Computed values

HSE run on GeSb₂Te₄ (No. 160), antisite tellurium on the antimony sublattice (Te_Sb), site at 0 0 0.57, multiplicity 3, Wyckoff letter a (remark: further charges may be stable) finished: transition level above valence band (+1/-1) = 0.16 eV, transition level below conduction band (+1/-1) = 0.24 eV